Sn₂Ge₅C [Pm, no. 6], neutral Sn self-interstitial (Snᵢ), periodic cell with 32 atoms | vdW-DF2 | density of states within about 0.4 eV of the Fermi level: 0.230 states/eV per atom
AgAuGa2Se4 [I-4], Si substituting for Ga (site 1 of 2), 1 in 10 | PBEsol | calculated gap between filled and empty levels: 0.000 eV
Li3AgCd2Ge2Se6Te2 [P1] | PET-OMat-S (machine-learned potential) | energy of formation: -0.59 eV/atom
lead telluride (PbTe₂) [Pa3̄, no. 205], neutral Pb-on-Te antisite defect (Pb_Te), supercell size: 24 atoms, chemical potential limit: Pb-rich | r2SCAN | defect formation energy: 0.46 eV
Fr2PdBr6 [Fm-3m] | PBEsol | lowest optical phonon at the zone centre (negative if imaginary): 36.38 cm⁻¹
LuIn8As9 [Cm], close pair | r2SCAN | interaction energy of the pair (negative for attraction): -0.022 eV
BaPdGaGe2 [Fmm2] | PBEsol | volume: 21.3 Å³/atom
Pb4Cd3SnSe8 [Pm], neutral Li interstitial, 32-atom cell, from the pure elements | HSE06 (remark: doubtful: it includes the strain energy of another functional's geometry) | defect formation energy: -0.29 eV
Ir-Rh compound Ir₃Rh [Pm3̄m, no. 221], (111) surface, 13.2 Å thin film | r2SCAN (remark: doubtful) | density of states within about 0.2 eV of the Fermi level: 1.106 states/eV per atom
Pd8TaIn7 [I4mm], close pair | PBEsol (remark: doubtful) | interaction energy of the pair (negative for attraction): -0.191 eV
Sn₂Rb₄Te₉I [Cm, no. 8], middle dopant–dopant configuration | HSE06 (remark: doubtful: it includes the strain energy of another functional's geometry) | interaction energy of the pair (negative for attraction): -0.563 eV
Ni₄PtPd₃Fe₄Co₄ [C2/m, no. 12] | PET-OMat-S (machine-learned potential) | bulk modulus: 168 GPa
CuGeAsTe [R3m, no. 160], neutral Ge vacancy (V_Ge), 28-atom supercell, elemental reference states | r2SCAN+SOC (remark: doubtful: it includes the strain energy of another functional's geometry) | defect formation energy: 0.89 eV
Cu3Au-type Ni₃Pt, substitutional Ga impurity at the Pt site (Ga_Pt), site fraction 1/8 | r2SCAN | density of states within about 0.4 eV of the Fermi level: 1.002 states/eV per atom | spin polarisation near the Fermi level: -67.10 % | largest spin moment on one atom: 0.853 μB
Ba-Pd-Au compound BaPd₂Au [R3̄m, no. 166], (112̄0) surface, 11.6 Å thin film | LDA | density of states within about 0.2 eV of the Fermi level: 0.367 states/eV per atom
ε-titanium monoxide, substitutional Sr impurity at the Ti site (Sr_Ti) (6-fold site), site fraction 1/18 | HSE06 | density of states within about 0.4 eV of the Fermi level: 0.146 states/eV per atom
Ru-Cu-Al compound Ru₃CuAl₄ [P4/mmm, no. 123], neutral Ru vacancy (V_Ru) (site 3 of 3), 32-atom supercell, elemental reference states | MACE-MPA-0 (machine-learned potential) | defect formation energy: 1.19 eV
ordered In₀.₇₅Ga₀.₂₅N [I4̄2m, no. 121] | BLYP+D3(BJ) | calculated band gap: 0.00 eV
Ca2Ge3O8 [C2/m] | HSE06 | lattice constant a: 11.14 Å | lattice constant b: 5.874 Å | lattice constant c: 4.917 Å | density: 4.683 g/cm³ | mean distance to the nearest neighbour: 1.934 Å | β of the conventional cell: 110.1 °
Si₂GeO₆ [Ima2, no. 46] | PBEsol | energy of formation: -2.37 eV/atom
Hf-Zr-Al compound HfZrAl [P6₃/mmc, no. 194] | rev-vdW-DF2 | density of states within about 0.4 eV of the Fermi level: 0.905 states/eV per atom | shear modulus (Hill average): 56.55 GPa | Young's modulus (Hill average): 144.7 GPa | elastic constant C11: 188.2 GPa | elastic constant C12: 91.60 GPa | elastic constant C13: 57.96 GPa
niobium iron silicide (Nb₂Fe₃Si) [P6₃/mmc, no. 194] | PBEsol (remark: doubtful) | density of states within about 0.4 eV of the Fermi level: 1.018 states/eV per atom | largest spin moment on one atom: 1.473 μB
LaPd2Ga [R-3m], Zn substituting for Ga, 1 in 8 | BEEF-vdW (remark: doubtful: it includes the strain energy of another functional's geometry) | substitution energy: 0.27 eV
Ag-Al compound Ag₅Al₄ [I4/mmm, no. 139] | BEEF-vdW | density of states within about 0.4 eV of the Fermi level: 0.266 states/eV per atom
calcium aluminum bismuth oxide (Ca₂AlBiO₆) [P2₁/c, no. 14], substitutional Sn impurity at the Bi site (Sn_Bi), site fraction 1/4 | r2SCAN (remark: doubtful: the result may have an error that comes from the set-up or the analysis) | calculated widest gap near the Fermi level: 2.570 eV
Ni-Zn compound Ni₄Zn [I4/m, no. 87], (110) surface, 7.8 Å thin film | HSE06 | calculated band gap: 0.00 eV
Ta-Nb-Mo-Co compound Ta₂NbMoCo₈ [P3m1, no. 156], neutral B interstitial defect (Bᵢ), periodic cell with 36 atoms | PBEsol | density of states within about 0.4 eV of the Fermi level: 1.352 states/eV per atom | largest spin moment on one atom: 0.000 μB
titanium chromium aluminum carbide (Ti₄CrAlC₂) [P6̄m2, no. 187] | HSE06 | density of states within about 0.4 eV of the Fermi level: 0.369 states/eV per atom | spin polarisation near the Fermi level: 28.87 % | largest spin moment on one atom: 4.284 μB
nickel trialuminide [Pmmm, no. 47] | PBEsol | density of states within about 0.4 eV of the Fermi level: 0.379 states/eV per atom
Mg₂BaP₂O₈ [R3̄, no. 148], substitutional As impurity at the P site (As_P), 12.5% As doping | evGW0@r2SCAN | calculated widest gap near the Fermi level: 8.593 eV | calculated gap between filled and empty levels: 8.593 eV
Ti-Cu-Al compound Ti₃CuAl₂ [P2/m, no. 10], (001) surface, 20.5 Å thin film | r2SCAN+D3(BJ)-ATM | surface energy: 2.14 J/m2
Fe-Au compound FeAu₅ [C2/m, no. 12] | EAM (force field) | bulk modulus: 174 GPa